Calculated properties

compound  system  method  remark  result
an isolated pair of neutral Li and F atoms  lowest electronic state found, the interaction energy over the bare nuclei's repulsion  scalar-relativistic r2SCAN  not checked against measurements  screening function at an interatomic distance of 0.25 Å 0.279; screening function at an interatomic distance of 0.3 Å 0.220; screening function at an interatomic distance of 0.35 Å 0.177; screening function at an interatomic distance of 0.4 Å 0.145; screening function at an interatomic distance of 0.45 Å 0.122; screening function at an interatomic distance of 0.5 Å 0.105
isolated system of one neutral oxygen atom and one neutral barium atom  lowest electronic state found, the interaction energy over the bare nuclei's repulsion  scalar-relativistic r2SCAN  not checked against measurements  screening function at an interatomic distance of 0.2 Å 0.250; screening function at an interatomic distance of 0.25 Å 0.192; screening function at an interatomic distance of 0.3 Å 0.152; screening function at an interatomic distance of 0.35 Å 0.124; screening function at an interatomic distance of 0.4 Å 0.101; screening function at an interatomic distance of 0.45 Å 0.0824
isolated system of one neutral nitrogen atom and one neutral calcium atom  lowest electronic state found, the interaction energy over the bare nuclei's repulsion  scalar-relativistic r2SCAN  not checked against measurements  screening function at an interatomic distance of 0.9 Å 0.0174; screening function at an interatomic distance of 1 Å 0.0111; screening function at an interatomic distance of 1.1 Å 0.00699; screening function at an interatomic distance of 1.2 Å 0.00434; screening function at an interatomic distance of 1.3 Å 0.00249; screening function at an interatomic distance of 1.4 Å 0.00109
isolated neutral Ge–Ge atom pair  lowest electronic state found, the interaction energy over the bare nuclei's repulsion  scalar-relativistic r2SCAN  not checked against measurements  screening function at an interatomic distance of 0.25 Å 0.176; screening function at an interatomic distance of 0.3 Å 0.139; screening function at an interatomic distance of 0.35 Å 0.107; screening function at an interatomic distance of 0.4 Å 0.0841; screening function at an interatomic distance of 0.45 Å 0.0678; screening function at an interatomic distance of 0.5 Å 0.0550